When one Mn atom on free-standing monolayer 1T-SnS2 with two S vacancies, one in each face and as close as they can be (where it lands) is calculated with r²SCAN+rVV10 (remark: this method missed its lab check), the distance from the sheet's mid-plane is 0.98 Å. When the transition state of the gas-phase silylation Rh(EtCp)(CO)2 + SiH4 → Rh(SiH3)(CO)2 + EtCpH (singlet path; EtCpH: 1-ethylcyclopentadiene) is calculated with ωB97X-D3(BJ), the H-C distance (forming bond) is 1.61 Å and the H-C Mayer bond order (forming bond) is 0.35. We ran RPBE on r²SCAN geometries on substitutional zinc on the molybdenum site in MoSi2 [I4/mmm, No. 139] (rich limits from the elemental reference phases or the onset of spontaneous vacancy formation, neglecting secondary compound phases) (remark: not checked against measurements; may not be converged with the cell's size) and found that its solution energy (Mo-rich, Zn from bulk Zn) is 3.77 eV and its solution energy (Si-rich, Zn from bulk Zn) is 2.39 eV. When chlorine trapped by the molybdenum vacancy in AlMo3 [Pm-3n, No. 223] is calculated with RPBE on rescaled r²SCAN geometries (remark: not checked against measurements), the log10 of the vacancies per host atom needed to trap half of the Cl (100 °C) is -75.4, the log10 of the vacancies per host atom needed to trap half of the Cl (400 °C) is -42.4 and the log10 of the vacancies per host atom needed to trap half of the Cl (800 °C) is -27.1. When gaseous B(NHMe)3 (name: tris(methylamino)borane) is calculated with ωB97M-V//ωB97X-D3(BJ), the N 2p share of the orbital emptied by vertical ionization is 86 %, the H 1s share of the orbital emptied by vertical ionization is 11 % and the root-mean-square radius of the orbital emptied by vertical ionization is 1.9 Å. We ran r2SCAN on an O atom (bonded to 4 In; 3.42 Å from the defect) at interstitial H (charge +1; as a hydroxyl; nearest metals In at 2.5 Å, In at 2.7 Å, Ga at 2.7 Å, In at 2.8 Å and In at 2.9 Å) in amorphous In-Ga-Zn oxide (In:Ga:Zn = 10:1:1) (remark: not checked against measurements; a learned potential made the glass; includes a lasting rearrangement of the glass; without the cell's charged background, about 0.2 eV higher per unit of positive charge; with the core hole its sign may differ) and found that its initial-state O 1s binding-energy shift (relative to its element's mean in the defect-free film) is -0.14 eV and its initial-state O 1s binding-energy shift (relative to the same atom without the defect) is 0.07 eV. We ran r²SCAN+rVV10 on one Ar atom in OSG (SiCOH) with a Si-CH2-Si to Si-O-Si ratio of 1:3 (Si32C16O48H32 cell) (at the limiting constriction of one cell, ringed by 8 Si, 3 C and 5 O atoms, centre 1.76 Å from the nearest atom of the unperturbed matrix, nearest contact Ar–H at 2.32 Å) (remark: not checked against measurements; the glass is a bond-switching model) and found that its barrier to permeation (highest point of the easiest path through the glass, relative to the free gas) is 0.56 eV, its barrier to diffusion (highest point of the easiest path through the glass, relative to the lowest site) is 0.77 eV and its zero-point correction to the barrier to permeation is 0.02 eV. When solid Sn(C5H4NSe)2(Me)2 (C5H4NSe has SMILES [Se-]c1ccccn1) (molecular crystal, space group Pna21, 8 formula units per primitive cell) is calculated with rev-vdW-DF2, the mean Sn-Se bond length is 2.675 Å, the mean Sn-C bond length is 2.155 Å, the shortest intermolecular C-H contact is 2.63 Å, the shortest intermolecular C-C contact is 3.34 Å and the shortest intermolecular Se-Se contact is 3.47 Å. We ran r2SCAN on an O atom (bonded to 2 In and 1 Ga at 1.83 to 2.20 Å) in amorphous InGaO_x (In/Ga = 1/1) (pristine, quenched model 2) (remark: such values missed their lab check; a learned potential made the glass) and found that its quadrupole coupling C_Q of ¹⁷O is 4.73 MHz and its field-gradient asymmetry η is 0.17. We ran CCSD(T)//ωB97X-D3(BJ) on the gas-phase ion-pair formation e⁻ + W(NMe2) → W⁺ + NMe2⁻ + e⁻ (remark: not checked against measurements) and found that its thermochemical threshold energy at 0 K is 10.70 eV. We ran PBEsol on the band of the antisymmetric Si-H stretch of SiH3 bonded to Si (2 modes per cell) at the reacting site before the step Si2H5* → SiH* + SiH4(g) (at two bonded surface atoms (Si-Si2H5 and Si-H)) on otherwise H-covered Si(110) (1.3 nm² cell) (remark: not checked against measurements) and found that its infrared intensity (per cell, field normal to the surface) is 25 km/mol. When the gas-phase dissociation Nb(NtBu)F⁻ → Nb(NtBu)⁻ + F is calculated with ωB97M-V//ωB97X-D3(BJ) (remark: not checked against measurements; a ground state's spin is unsure), the dissociation energy at 0 K is 6.32 eV. When C2H4(ads) on Mo3Si(110) with Si termination is calculated with rev-vdW-DF2 (remark: this method missed its lab check), the adsorption energy (negative if bound) is -0.81 eV and the formation energy (against CH4(g) and H2(g)) is 1.55 eV. We ran transition-state theory on optB88-vdW//r²SCAN+rVV10 on the reaction GeH4 → GeH3* + H* on amorphous Al2O3 with 7.2 OH per nm² (1.11 nm² cell, gas at 10 Pa) (remark: r2SCAN+rVV10 missed its lab check on sticking probabilities; includes a surface proton's move; one patch of a glass that a learned potential made; the slab has a lower form; with estimated vibrations) and found that its log10 of the rate constant of the reaction from the adsorbed state in s⁻¹ (250 °C) is 0.4. When a C dangling bond (backed by three Si) near the interface of Al2O3 on 4H-SiC(0001) (1.0 Å into the 4H-SiC from interface 2, the C face, (000-1), of 4H-SiC against Al2O3, total charge +1, reaction: among the atoms of C-H + H in a bond of the channel, a step that breaks C-Si, C-H and Si-H and forms C-H, C-Si and O-Al) is calculated with r2SCAN (remark: one path at one site in one model; the same calculation in HSE06 missed its lab check), the energy of the initial state relative to the neutral dangling bond alone, H2 in the gas and a hole at the valence edge of 4H-SiC is -1.57 eV and the energy of the final state relative to the neutral dangling bond alone, H2 in the gas and a hole at the valence edge of 4H-SiC is -1.10 eV. We ran ωB97M-V//ωB97X-D3(BJ) on the gas-phase dissociative ionization e⁻ + AlBr3(thf) → AlBr2(thf) + Br⁺ + 2 e⁻ (thf: tetrahydrofuran) (remark: not checked against measurements) and found that its thermochemical threshold energy at 0 K is 16.33 eV.